DFT results

Within r2SCAN meta-GGA, Ca₂Ge₃O₈ (R3̄c, #167) is found to have a heat of formation of -2.30 eV per atom.
Within r2SCAN meta-GGA, Zr8GeSi7 (C2) is found to have an average volume per atom of 17.8 A^3/atom.
a double perovskite Ca₂MgTeO₆(112̄) slab was studied in r2SCAN meta-GGA, where its γ_surf equals 1.46 J/m2.
Within r2SCAN+rVV10, Hg₂Al₄SnSiAs₈ (C2, #5) is found to have a magnetic moment of 0.00 μB/atom.
Ca₄Sc₇HfZr₄AsS₂₃ (P1, #1) was studied in r2SCAN+rVV10, where its average volume per atom equals 23.3 A^3/atom.
Within r2SCAN meta-GGA, AlP (I4̄3d, #220) is found to have a theoretical band gap of 1.38 eV. Measurements on AlP (F-43m) find a band gap of 2.45 eV (300 K).
NbNi (R3̄m, #166) was studied in r2SCAN meta-GGA, where its spin polarization of the current (negative for minority spin) equals 16 %, its lowest plasma frequency ωp along any direction equals 1.79 eV, its largest principal plasma frequency equals 2.18 eV, its ρλ equals 21.0 10⁻¹⁶ Ω m², its product of bulk resistivity and mean free path along the most favourable axis equals 18.9 10⁻¹⁶ Ω m² and its resistivity × electron MFP, worst axis equals 26.7 10⁻¹⁶ Ω m².
Within HSE06 hybrid DFT, CaV₂O₄ (I4₁/amd, #141) is found to have a heat of formation of -2.85 eV per atom.
Vac_V (q = 0) in BaV₈O₂₁ (P1̄, #2) was studied in r2SCAN meta-GGA, where its net magnetic moment of the vacancy supercell relative to the pristine supercell equals 1 μ_B.
HfPt₅Al (P4/mmm, #123) was studied in r2SCAN meta-GGA, where its rigidity modulus equals 96 GPa and its E-modulus equals 250 GPa.
B₂C₃N₆ (R3̄c, #167) was studied in HSE06 hybrid DFT, where its heat of formation equals -0.10 eV per atom.
Within r2SCAN meta-GGA, a BaIrSi₃(100) slab (I4mm, #107) is found to have an electron work function of 3.41 eV.
Within r2SCAN meta-GGA, W₃Al (Pm3̄n, #223) is found to have a magnetic moment of 0.00 μB/atom.
GdIn13Se21 (P3) was studied in r2SCAN+rVV10, where its average volume per atom equals 27.7 A^3/atom.
Within r2SCAN meta-GGA, the (100) surface of Mo9Zn7Al20 (C2/m) is found to have a γ_surf of 1.68 J/m2.
Ba₂NdTaO₆ (C2/m, #12) was studied in HSE06 hybrid DFT (remark: 4f levels left out), where its theoretical Eg^dir equals 5.12 eV.
Within r2SCAN meta-GGA, Sr₄Y₆Si₆O₂₅ (P6̄, #174) is found to have a mass per unit volume of 4.41 g/cm³, a signed distance to the hull of all other phases (positive above) of 25 meV atom⁻¹ and a cohesive energy (E_coh) of 6.67 eV per atom.
La2N3H3 (P-1) (species: NH3) was studied in r2SCAN meta-GGA, where its average energy required to remove all NH₃ equals 0.73 eV per molecule and its theoretical gravimetric NH₃ release capacity equals 5.3 %.
AgPd₃S₄ (P2/m, #10) was studied in r2SCAN meta-GGA, where its rigidity modulus equals 26 GPa and its E-modulus equals 72 GPa.
The (20-1) surface of Ge3As2P (C2/m) was studied in r2SCAN+rVV10, where its ionization energy equals 5.21 eV.
BiSbSiO₅ (P2₁, #4) was studied in r2SCAN meta-GGA, where its magnetic moment equals 0.00 μB/atom.
BaCo₃N₂ (P3̄m1, #164) was studied in r2SCAN meta-GGA, where its E(lowest collinear) − E(noncollinear) equals 0.0 meV per magnetic atom, its energy gain of noncollinear order at fixed geometry equals 0.0 meV per magnetic atom, its E(lowest coplanar or collinear) − E(noncoplanar) equals 0.0 meV per magnetic atom, its stabilisation energy of the lowest-energy order found (collinear or non-collinear) with respect to the candidate's own magnetic order equals 0.0 meV per magnetic atom, its resultant moment per magnetic site with spin orientations relaxed equals 0.00 μ_B and its net magnetization after relaxing the spin orientations equals 0.00 T.
CoRhGeO₅ (P2₁/c, #14) (no spin) was studied in r2SCAN meta-GGA, where its theoretical Eg^dir equals 0.82 eV.
Within r2SCAN meta-GGA, Hf₃GeO₂(AsO₄)₄ (Cm, #8) is found to have a magnetic moment of 0.00 μB/atom.
Within r2SCAN meta-GGA, AgVMoTeO₈ (P2/c, #13) is found to have a magnetic moment of 0.00 μB/atom.
Within r2SCAN+rVV10, Pb₂PdSn₃O₁₂ (Cmmm, #65) is found to have a rigidity modulus of 73 GPa and an E-modulus of 195 GPa.
Within r2SCAN+D4, Li₂BiSbS₄ (Pmn2₁, #31) is found to have a rigidity modulus of 15 GPa and an E-modulus of 40 GPa.
Within r2SCAN+U, Sr₃V₂Si₃O₁₂ (Ia3̄d, #230) (remark: the magnetic order is undecided) is found to have a magnetic moment of 0.20 μB/atom.
a NaLiCdSiSe₄(010) slab (Pc, #7) (against: water) was studied in HSE06, as a correction to r2SCAN+rVV10, where its HSE06 depth of the valence band maximum below the vacuum level equals 5.53 eV and its depth of the HSE06 conduction band minimum below the vacuum level equals 2.75 eV.
VFe₃Co₄ (Im3̄m, #229) was studied in r2SCAN meta-GGA, where its average volume per atom equals 11.6 A^3/atom.
Within r2SCAN meta-GGA, VRh₄Zn₃ (Im3̄m, #229) is found to have an average volume per atom of 13.3 A^3/atom.
Within r2SCAN meta-GGA, V_N (q = 0) in Sc₃ZrN₄ (Pm3̄m, #221) (N-rich) is found to have a formation energy E_f of 4.21 eV.